Compound	Symmetry	System	Method	Remark	Result
am-Ga2O3	-	O atom (bonded to 3 Ga; 2.38 Å from the defect) at an O vacancy (charge 0; the missing O was bonded to 4 Ga; nearest metals Ga at 1.2 Å, Ga at 1.7 Å, Ga at 2.2 Å, Ga at 2.5 Å and Ga at 3.5 Å)	HSE06 on r2SCAN geometries	such values missed their lab check; a learned potential made the glass; the sign means little, as η is near 1	NQCC C_Q for ¹⁷O 5.61 MHz
Zn4SeS3	P-43m	Zr on Zn's site, an ordered alloy	HSE06 hybrid DFT	-	emission bandwidth at 300 K for hole capture by a center of charge +1 0.36 eV
pentatitanium trisilicide (Ti5Si3)	P63/mcm, #193	vanadium substitutional on titanium, lowest-energy inequivalent site, rich limits bounded by the elemental phases or spontaneous vacancy formation, competing compounds not considered	RPBE on r2SCAN geometries	not checked against measurements	solution energy of V under Ti-rich conditions, relative to bulk V 0.07 eV; solution energy of V under Si-rich conditions, relative to bulk V -1.13 eV
amorphous multicomponent oxide with In, Ga and Zn cations in a mole ratio of 10:1:1	-	O atom (bonded to 3 In; 2.90 Å from the defect) at an O vacancy with one H 2.7 Å away (charge -1; as H on metal; the missing O was bonded to 3 In; the metals nearest to the vacant site are Ga at 1.6 Å, In at 2.1 Å, In at 2.1 Å, In at 2.2 Å and In at 3.9 Å)	LAK on r2SCAN geometries	such values missed their lab check; a learned potential made the glass; it may ionize in a larger cell; metals trap two of the electrons, and in HSE06 such forms are almost never as stable as charge +1	NQCC C_Q for ¹⁷O 3.98 MHz
4H-carborundum	-	magnesium-carbon pair (Mg_{Si}–C_{i}), lowest formation energy configuration for each q	DD-r2SCAN	not checked against measurements	minimum principal component of the elastic dipole tensor for q = 0 (positive = expansive) 15.5 eV; middle principal value of the elastic dipole tensor Pij at q = 0 (positive = expands the crystal) 23.2 eV; largest eigenvalue of the defect force-dipole tensor at charge 0 (positive when the defect expands the lattice) 37.6 eV
amorphous Ga-Zn mixed oxide with a molar Ga-to-Zn ratio of 1:5	-	O atom (bonded to 1 Ga and 2 Zn; to 1 Ga and 3 Zn without the defect; 2.70 Å from the defect) at an O vacancy holding two H (charge 0; as two H on metals; the missing O was bonded to 2 Ga and 1 Zn; nearest metals Ga at 1.8 Å, Zn at 2.0 Å, Ga at 2.8 Å, Zn at 3.2 Å and Zn at 3.3 Å)	LAK on r2SCAN geometries	such values missed their lab check; a learned potential made the glass; includes a lasting rearrangement of the glass	NQCC C_Q for ¹⁷O 4.00 MHz
Zn(C2H5)2(a) → Zn(C2H5)(a) + C2H5(a) on chlorine-precovered molybdenum (110) at 8.0 Cl nm⁻²	-	1.12 nm² of surface per periodic cell	harmonic transition-state theory on r2SCAN+rVV10//rev-vdW-DF2	the same calculation in rev-vdW-DF2 missed its lab check on clean surfaces' barriers; the layer rearranges into a higher form than its reference, and a lower one may exist; the saddle has no imaginary mode on a rigid slab; may be too fast, as any rise to the separated fragments isn't counted	log10 of the forward rate constant in s⁻¹ at 200 °C 9.1; log10 of the forward rate constant in s⁻¹ at 300 °C 9.8; log10 of the forward rate constant in s⁻¹ at 400 °C 10.3
OH-terminated amorphous InGaZnO4 (6.9 OH nm⁻²)	-	band of the Si-O stretch of O bonded to Ga and Si (one mode per cell) at the reacting site after the step O-H* + Si(OEt)4 → O-Si(OEt)3* + EtOH, cell covering 1.2 square nanometres	DFT (PBEsol)	one small patch, and a learned potential made the glass; the product may have lower forms	mean bond length ⟨r⟩ of the stretching bonds 1.610 Å
iridium (Ir)	Fm-3m, #225	unsupported 3.95-nm-thick nanosheet with (110) faces, made, 29 atomic layers thick, [001] transport direction, T = 300 K	PBEsol + non-self-consistent spin-orbit coupling on rescaled r2SCAN geometries	not checked against measurements; a lower magnetic state may have been missed	width-normalized ballistic conductance 53.9 G₀/nm; Sharvin conductance per unit area 1.06 ×10¹⁵ S/m²; area-normalized ballistic conductance relative to bulk 0.546; conductivity normalised by its bulk value at the same constant τ 0.317
MeSH adsorbed on bare monoclinic HfO2(-111)	-	coverage 0.76 per nm², intact	r2SCAN+rVV10	at best metastable, as a reacted form is lower in r2SCAN+rVV10	shortest S-Hf bond length between adsorbate and surface 2.76 Å; closest H···O hydrogen-bonding contact, adsorbate S-H as donor 1.87 Å; largest change in sulfur-hydrogen bond length on adsorption 0.035 Å; largest change in carbon-hydrogen bond length on adsorption 0.005 Å; largest change in sulfur-carbon bond length on adsorption 0.000 Å
alpha-Al2O3	R-3c	Cd on Al's site, charge +1, spin 1, about C3 symmetry, nucleus: Al with 6 O at 1.85 to 1.98 Å, 1.88 Å from the atom with the most spin, mean of 3 alike	DD-PBE0 on HSE06 geometries	-	²⁷Al quadrupolar coupling constant 1.80 MHz; Voronoi spin population of the atom -0.001 electrons
C-type yttrium(III) oxide	-	aluminum-aluminum pair (Al_{Y}–Al_{Y}), lowest formation energy configuration for each q	HSE06 hybrid DFT	not checked against measurements	minimum principal component of the elastic dipole tensor for q = 0 (positive = expansive) -30.9 eV; middle principal value of the elastic dipole tensor Pij at q = 0 (positive = expands the crystal) -24.9 eV; largest eigenvalue of the defect force-dipole tensor at charge 0 (positive when the defect expands the lattice) -14.8 eV
cubic diamond (carbon)	-	titanium substitutional, N↑ − N↓ equivalent to 0 μB at q = 0 and 1 μB at q = -1	HSE06 + one-dimensional multiphonon theory	from an extrapolated curve; depends on where the coupling is taken; such values missed their lab check badly, and real capture can be far faster	direct multiphonon-emission cross section for conduction-band electron capture at 300 K, q = 0 7.1e-17 cm²; direct multiphonon-emission cross section for conduction-band electron capture at 150 K, q = 0 3.7e-17 cm²; direct multiphonon-emission cross section for conduction-band electron capture at 450 K, q = 0 1.3e-16 cm²; Cn (300 K, direct multiphonon capture, defect charge q = 0 before capture) 1.2e-09 cm³/s; apparent activation energy for thermally activated electron capture, from σn(T) near 300 K, capture at charge 0 0.04 eV
α-cristobalite SiO2(101) surface with 4.9 single silanol groups per nm²	-	band of the rock of CH3 bonded to N (mixed with the antisymmetric deformation of CH3 bonded to N; the highest in wavenumber of 3 such; 3 modes per cell) at the reacting site after the step O-H* + HfCp(NMe2)3 → O-Hf(NMe2)3* + CpH, cell covering 1.6 square nanometres	r2SCAN+rVV10	such values missed their lab check in r2SCAN+rVV10; the product may have lower forms	mean harmonic wavenumber weighted by IR intensity 1271 cm^-1
H-covered InN(0001)	-	reaction N2H4(g) + H* → N2H3* + H2(g) (exchange with a surface group; the molecule's H atom bonds to the surface group's H atom, and the rest of the molecule stays on the surface) at a surface In atom, H on three top atoms in four, 1.30 nm² cell	transition-state theory on ωB97M-V//r2SCAN+rVV10	not checked against measurements; other bonds change too	log10(k/s⁻¹) from the adsorbed state at 400 °C 6.5; log10(k/s⁻¹) from the adsorbed state at 550 °C 7.7; log10(k/s⁻¹) from the adsorbed state at 700 °C 8.6
β-trisilicon tetranitride	-	hafnium-hafnium pair (Hf_{Si}–Hf_{Si}), charge -1, spin 1/2, about C1 symmetry, nucleus: Si with 4 N at 1.68 to 1.75 Å, 3.0 Å from the atom with the most spin	DD-PBE0 on HSE06 geometries	-	Voronoi spin population of the atom 0.073 electrons
amorphous Ga-Zn mixed oxide with a molar Ga-to-Zn ratio of 5:1	-	O atom (bonded to 2 Ga and 1 Zn; 3.65 Å from the defect) at interstitial H (charge -1; as H on metal; nearest metals Ga at 1.6 Å, Ga at 2.3 Å, Ga at 2.6 Å, Ga at 3.0 Å and Ga at 3.2 Å)	r2SCAN meta-GGA	not checked against measurements; a learned potential made the glass; usually not the lowest form at this charge; without the cell's charged background, about 0.2 eV higher per unit of positive charge; with the core hole its sign may differ	O 1s binding energy shift in the initial-state approximation, relative to the O mean in the pristine film -0.31 eV; defect-induced initial-state shift in the O 1s binding energy of the same atom -0.10 eV
titanium disilicide (TiSi2)	Fddd, #70	interstitial argon, Ar replaces Si and the displaced Si goes off-lattice (lowest-energy site), 5 Ti/10 Si neighbours, vs. Ar gas	RPBE on rescaled r2SCAN geometries	not checked against measurements; the small cell strains the interstitial, raising its energy	solution energy without ZPE correction 8.74 eV; solution energy including r2SCAN zero-point energy 8.78 eV
Rh(hfac)(CO)2 adsorbed on Rh(211) precovered with 1.1 hfac per nm²	-	1.78 nm² cell, hfac: hexafluoroacetylacetonate	rev-vdW-DF2	this method missed its lab check on clean surfaces	Ead (negative = bound) -3.35 eV
amorphous Ga-Zn oxide (Ga:Zn = 1:2)	-	Zn atom (bonded to 4 O; 3.50 Å from the defect) at an O vacancy (charge +2; the missing O was bonded to 1 Ga and 2 Zn; nearest metals Zn at 2.4 Å, Ga at 2.4 Å, Zn at 3.0 Å, Zn at 3.2 Å and Zn at 3.5 Å)	LAK on r2SCAN geometries	such values missed their lab check; a learned potential made the glass; the sign means little, as η is near 1	C_Q(⁶⁷Zn) 32.1 MHz
the reaction N2H4* → NH2NH* + H* on Ru(0001) precovered with 1.3 hfac per nm²	-	1.59 nm² cell, hfac: hexafluoroacetylacetonate	RPBE//rev-vdW-DF2	not checked against measurements	reaction energy E_rxn, non-interacting separate adsorbates -0.35 eV
substrate-free Hf0.5Zr0.5O2 film with a thickness of 8 cation layers, cut parallel to the (101) plane of the polar Pca21 crystal	-	[001] polar axis, Hf and Zr on alternating atomic planes, HCl adsorbed on both surfaces at 3 per 37 Å² each	r2SCAN+rVV10	not checked against measurements; it may have no barrier to the lower form; sensitive to the arrangement of H; only metastable	E_vac(P+ face) − E_vac(P− face) -0.50 eV
Hf0.25Zr0.75O2:Ba (Pca2₁, 3.12% cation-site substitution, 1.56% of O sites vacant for charge balance)	-	fully relaxed, one Zr24Hf7BaO63 SQS, lowest unconstrained polarization switching pathway found for 32 f.u.	r2SCAN meta-GGA	not checked against measurements	ferroelectric switching energy barrier 54.2 meV per formula unit
gas-phase ion-pair formation e⁻ + Ti(NMe2)3(SMe) → Ti(NMe2)2(SMe)⁻ + NMe2⁺ (rearranged) + e⁻	-	-	B2GP-PLYP-D3(BJ)//ωB97X-D3(BJ)	not checked against measurements	0 K thermochemical threshold energy 9.02 eV